Simulation summary

Q: What does r²SCAN+U give for HoMnO3 (Pnma) (at 600 K)?
A: The frequency at 50% cumulative lattice thermal conductivity for 100 nm grains is 77 cm-1 and the frequency at 90% cumulative lattice thermal conductivity for 100 nm grains is 451 cm-1.

Q: What does DFT (r2SCAN) give for BMg3N3 (P6_3/m) (evaluated at temperature T = 300 K)?
A: The frequency at 50% cumulative lattice thermal conductivity for 100 nm grains is 149 cm-1 and the frequency at 90% cumulative lattice thermal conductivity for 100 nm grains is 315 cm-1.

Q: What does r²SCAN+U give for Br6Mn15O20 (Fm-3m) (evaluated at temperature T = 600 K) (remark: These force constants put the top of the spectrum at 667 cm⁻¹, where frozen waves give 708, so the fit is doubtful)?
A: The frequency at 50% cumulative lattice thermal conductivity for 100 nm grains is 58 cm-1 and the frequency at 90% cumulative lattice thermal conductivity for 100 nm grains is 241 cm-1.

Task: estimate the DFT (r2SCAN) result for MgS2Zn (Pmc2_1) (evaluated at temperature T = 300 K).
Answer: frequency at 50% cumulative lattice thermal conductivity for 100 nm grains 81 cm-1 and frequency at 90% cumulative lattice thermal conductivity for 100 nm grains 162 cm-1

Task: estimate the r²SCAN+rVV10 result for BaSr3Sb2O (I4mm) (at 300 K).
Answer: frequency at 50% cumulative lattice thermal conductivity for 100 nm grains 56 cm-1 and frequency at 90% cumulative lattice thermal conductivity for 100 nm grains 154 cm-1

Q: What does DFT (r2SCAN) give for F3SSr3 (R-3) (evaluated at temperature T = 300 K)?
A: The frequency at 50% cumulative lattice thermal conductivity for 100 nm grains is 60 cm-1 and the frequency at 90% cumulative lattice thermal conductivity for 100 nm grains is 128 cm-1.

Task: estimate the r²SCAN+U result for BaNiF5 (P212121) (at 600 K).
Answer: frequency at 50% cumulative lattice thermal conductivity for 100 nm grains 46 cm-1 and frequency at 90% cumulative lattice thermal conductivity for 100 nm grains 103 cm-1

Task: estimate the r²SCAN+rVV10 result for brannerite-type MgO6V2 (evaluated at temperature T = 600 K).
Answer: frequency at 50% cumulative lattice thermal conductivity for 100 nm grains 129 cm-1 and frequency at 90% cumulative lattice thermal conductivity for 100 nm grains 741 cm-1

Task: estimate the DFT (r2SCAN) result for O3Pb2 (P2_1/c) (evaluated at temperature T = 600 K).
Answer: frequency at 50% cumulative lattice thermal conductivity for 100 nm grains 40 cm-1 and frequency at 90% cumulative lattice thermal conductivity for 100 nm grains 333 cm-1

Q: What does DFT (r2SCAN) give for O4SnZn2 (Cmmm) (evaluated at temperature T = 600 K)?
A: The frequency at 50% cumulative lattice thermal conductivity for 100 nm grains is 92 cm-1 and the frequency at 90% cumulative lattice thermal conductivity for 100 nm grains is 268 cm-1.

Q: What does DFT (r2SCAN) give for BaHfN2 (P4/nmm) (evaluated at temperature T = 300 K)?
A: The frequency at 50% cumulative lattice thermal conductivity for 100 nm grains is 95 cm-1 and the frequency at 90% cumulative lattice thermal conductivity for 100 nm grains is 433 cm-1.

Q: What does DFT (r2SCAN) give for HfO8Si2Ti (I-4m2) (evaluated at temperature T = 600 K)?
A: The frequency at 50% cumulative lattice thermal conductivity for 100 nm grains is 111 cm-1 and the frequency at 90% cumulative lattice thermal conductivity for 100 nm grains is 402 cm-1.

Q: What does r²SCAN+U give for spinel Fe2MnO4 (evaluated at temperature T = 600 K)?
A: The frequency at 50% cumulative lattice thermal conductivity for 100 nm grains is 88 cm-1 and the frequency at 90% cumulative lattice thermal conductivity for 100 nm grains is 244 cm-1.

Q: What does r²SCAN+U give for BaLiMnO3 (Cmcm) (evaluated at temperature T = 300 K)?
A: The frequency at 50% cumulative lattice thermal conductivity for 100 nm grains is 95 cm-1 and the frequency at 90% cumulative lattice thermal conductivity for 100 nm grains is 383 cm-1.

Q: What does r²SCAN+U give for SrFe2(P2O7)2 (P-1) (at 600 K)?
A: The frequency at 50% cumulative lattice thermal conductivity for 100 nm grains is 95 cm-1 and the frequency at 90% cumulative lattice thermal conductivity for 100 nm grains is 405 cm-1.

Q: What does DFT (r2SCAN) give for Bi2La4O9 (P1) (evaluated at temperature T = 300 K)?
A: The frequency at 50% cumulative lattice thermal conductivity for 100 nm grains is 35 cm-1 and the frequency at 90% cumulative lattice thermal conductivity for 100 nm grains is 219 cm-1.

Q: What does DFT (r2SCAN) give for Ca8ClP5 (I-4) (evaluated at temperature T = 300 K)?
A: The frequency at 50% cumulative lattice thermal conductivity for 100 nm grains is 71 cm-1 and the frequency at 90% cumulative lattice thermal conductivity for 100 nm grains is 228 cm-1.

Task: estimate the DFT (r2SCAN) result for BaO5Sm2Zn (Pnma) (evaluated at temperature T = 300 K).
Answer: frequency at 50% cumulative lattice thermal conductivity for 100 nm grains 56 cm-1 and frequency at 90% cumulative lattice thermal conductivity for 100 nm grains 256 cm-1

Q: What does DFT (r2SCAN) give for CrNdOSe2 (C2/m) (evaluated at temperature T = 300 K)?
A: The frequency at 50% cumulative lattice thermal conductivity for 100 nm grains is 83 cm-1 and the frequency at 90% cumulative lattice thermal conductivity for 100 nm grains is 162 cm-1.

Q: What does DFT (r2SCAN) give for CuGaSTe (Cc) (evaluated at temperature T = 600 K)?
A: The frequency at 50% cumulative lattice thermal conductivity for 100 nm grains is 45 cm-1 and the frequency at 90% cumulative lattice thermal conductivity for 100 nm grains is 87 cm-1.

Task: estimate the r²SCAN+U result for CoSO4 (Pnma) (at 300 K).
Answer: frequency at 50% cumulative lattice thermal conductivity for 100 nm grains 82 cm-1 and frequency at 90% cumulative lattice thermal conductivity for 100 nm grains 222 cm-1

Task: estimate the r²SCAN+U result for Mn2Nb2O9Zn2 (P-3c1) (evaluated at temperature T = 300 K).
Answer: frequency at 50% cumulative lattice thermal conductivity for 100 nm grains 74 cm-1 and frequency at 90% cumulative lattice thermal conductivity for 100 nm grains 296 cm-1

Task: estimate the r²SCAN+U result for MgTi2VO6 (R3) (at 600 K).
Answer: frequency at 50% cumulative lattice thermal conductivity for 100 nm grains 124 cm-1 and frequency at 90% cumulative lattice thermal conductivity for 100 nm grains 259 cm-1

Task: estimate the DFT (r2SCAN) result for GeMg4Sn (R-3m) (evaluated at temperature T = 600 K).
Answer: frequency at 50% cumulative lattice thermal conductivity for 100 nm grains 78 cm-1 and frequency at 90% cumulative lattice thermal conductivity for 100 nm grains 210 cm-1

Task: estimate the r²SCAN+rVV10 result for I3La (Cmcm) (evaluated at temperature T = 300 K).
Answer: frequency at 50% cumulative lattice thermal conductivity for 100 nm grains 39 cm-1 and frequency at 90% cumulative lattice thermal conductivity for 100 nm grains 105 cm-1

Task: estimate the DFT (r2SCAN) result for FHoO3Se (P2_1/c) (evaluated at temperature T = 300 K).
Answer: frequency at 50% cumulative lattice thermal conductivity for 100 nm grains 58 cm-1 and frequency at 90% cumulative lattice thermal conductivity for 100 nm grains 203 cm-1

Task: estimate the r²SCAN+U result for CoF6Sn (R-3) (evaluated at temperature T = 600 K).
Answer: frequency at 50% cumulative lattice thermal conductivity for 100 nm grains 63 cm-1 and frequency at 90% cumulative lattice thermal conductivity for 100 nm grains 178 cm-1

Task: estimate the r²SCAN+U result for Ca5FeO18Si6 (P-1) (evaluated at temperature T = 600 K).
Answer: frequency at 50% cumulative lattice thermal conductivity for 100 nm grains 74 cm-1 and frequency at 90% cumulative lattice thermal conductivity for 100 nm grains 525 cm-1

Task: estimate the DFT (r2SCAN) result for Ca2F6Pd (Cmce) (evaluated at temperature T = 600 K).
Answer: frequency at 50% cumulative lattice thermal conductivity for 100 nm grains 71 cm-1 and frequency at 90% cumulative lattice thermal conductivity for 100 nm grains 227 cm-1

Q: What does DFT (r2SCAN) give for Se3UV (Pnma) (evaluated at temperature T = 300 K)?
A: The frequency at 50% cumulative lattice thermal conductivity for 100 nm grains is 51 cm-1 and the frequency at 90% cumulative lattice thermal conductivity for 100 nm grains is 143 cm-1.

Q: What does DFT (r2SCAN) give for Au2CaF8 (I422) (evaluated at temperature T = 300 K)?
A: The frequency at 50% cumulative lattice thermal conductivity for 100 nm grains is 44 cm-1 and the frequency at 90% cumulative lattice thermal conductivity for 100 nm grains is 150 cm-1.

Task: estimate the DFT (r2SCAN) result for half-Heusler GeNiTi (evaluated at temperature T = 600 K).
Answer: frequency at 50% cumulative lattice thermal conductivity for 100 nm grains 130 cm-1 and frequency at 90% cumulative lattice thermal conductivity for 100 nm grains 227 cm-1